First-principles data

According to B2GP-PLYP-D3(BJ)//ωB97X-D3(BJ), gaseous RuI2(CO)3 (name: tricarbonyldiiodoruthenium) (remark: not checked against measurements) has an AIE (cation rearranges) of 8.21 eV and an adiabatic electron affinity (EA_a) of 3.02 eV.